amorphous InGaZnO4 (cooled at 3 K/ps), O atom (bonded to 2 In, 1 Ga and 1 Zn; 3.14 Å from the defect) at an O vacancy (charge +2; the missing O was bonded to 3 In; nearest metals In at 1.9 Å, In at 2.3 Å, In at 2.3 Å, Ga at 3.0 Å and Ga at 3.5 Å) by LAK on r²SCAN geometries (remark: such values missed their lab check; a learned potential made the glass) → quadrupole coupling C_Q of ¹⁷O 1.89 MHz